First-principles data

* InP (indium phosphide), O_P–Be_In pair, charge +2, atom: P with 1 O at 1.61 Å and 3 In at 2.55 to 2.60 Å, 1.6 Å from the defect: r2SCAN ΔSCF (remark: such values missed their lab check, which had only other elements; one k-point can split like atoms by about 0.3 eV) P 2p binding energy shift with respect to the pristine bulk 1.78 eV, initial-state P 2p binding-energy shift with respect to the pristine crystal 1.49 eV, final-state contribution to the P 2p core-level shift relative to the perfect crystal 0.29 eV